At the rev-vdW-DF2 level, adsorbed CH$_{3}$O on the N/Ti-terminated (100) surface of TiN (lateral cell area: 1.07 nm²) shows a surface work function at 0.9 adsorbates/nm² of 3.33 eV, an adsorbate Bader charge, averaged over the adlayer, at 0.9 adsorbates/nm² of -0.58 e, a surface work function at 1.9 adsorbates/nm² of 3.42 eV, an adsorbate Bader charge, averaged over the adlayer, at 1.9 adsorbates/nm² of -0.56 e, a surface work function at 3.7 adsorbates/nm² of 3.55 eV and an adsorbate Bader charge, averaged over the adlayer, at 3.7 adsorbates/nm² of -0.55 e.
According to r²SCAN, a substrate-free layer, 3.02 nm thick, parallel to the (0001) plane of osmium in P6$_{3}$/mmc, no. 194 (14 monolayers) (remark: this method missed its lab check on elements' work functions) has a WF of 5.36 eV.
According to rev-vdW-DF2//r2SCAN+rVV10, initially bare Ni(111), after adsorbing 19.2 H per nm² (0.62 nm² cell) (remark: its electronic state is in doubt; r2SCAN+rVV10 missed its lab check on level shifts) has a work function (WF) of 5.24 eV and a Φ(modified) − Φ(unmodified) of -0.11 eV.
At the r2SCAN+rVV10 level, pseudomorphic Au on single-layer WSe$_{2}$ (2 atomic layers thick) shows a work function (WF) of 4.73 eV, a d$_{min}$(first layer–Se_sub) of 2.54 Å, a q$_{Bader}$ per atom (first layer) of 0.02 e, an abs(m$_{s}$) per atom in the topmost layer, Hirshfeld partitioning of 0.00 Bohr magnetons and a top-layer d-band center, ε$_{d}$ − E$_{F}$ of -3.46 eV.
According to rev-vdW-DF2//r2SCAN+rVV10, O-covered Ru(10-10) at a coverage of 13.1 O atoms/nm², starting from the clean surface (A = 0.92 nm² per surface cell) (remark: r2SCAN+rVV10 missed its lab check on level shifts; r2SCAN+rVV10's magnetism here may be an artefact) has a work function (WF) of 6.97 eV and a Φ(modified) − Φ(unmodified) of 1.96 eV.
According to r2SCAN+rVV10, pseudomorphic niobium on zirconium (0001) (1 ML coverage) (remark: the slab's magnetism may be an artefact) has a work function (WF) of 4.16 eV, a d$_{min}$(first layer–Zr_sub) of 2.77 Å, an abs(m$_{s}$) per atom in the topmost layer, Hirshfeld partitioning of 1.34 Bohr magnetons and a top-layer d-band center, ε$_{d}$ − E$_{F}$ of 0.84 eV.
According to rev-vdW-DF2, CH$_{3}$O/t-MoSi$_{2}$(112), Si-terminated surface (lateral cell area: 1.24 nm²) (remark: the surface itself rearranges) has a surface work function at 6.5 adsorbates/nm² of 3.76 eV, an adsorbate Bader charge, averaged over the adlayer, at 6.5 adsorbates/nm² of -0.81 e, a surface work function at 7.3 adsorbates/nm² of 3.51 eV, an adsorbate Bader charge, averaged over the adlayer, at 7.3 adsorbates/nm² of -0.82 e, a surface work function at 9.7 adsorbates/nm² of 3.12 eV and an adsorbate Bader charge, averaged over the adlayer, at 9.7 adsorbates/nm² of -0.83 e.
At the r2SCAN+rVV10 level, pseudomorphic rhodium on tungsten (100) (1 ML coverage) (remark: the slab's magnetism may be an artefact) shows a work function (WF) of 4.99 eV, a d$_{min}$(first layer–W_sub) of 2.57 Å, a q$_{Bader}$ per atom (first layer) of -0.68 e, an abs(m$_{s}$) per atom in the topmost layer, Hirshfeld partitioning of 0.16 Bohr magnetons and a top-layer d-band center, ε$_{d}$ − E$_{F}$ of -2.25 eV.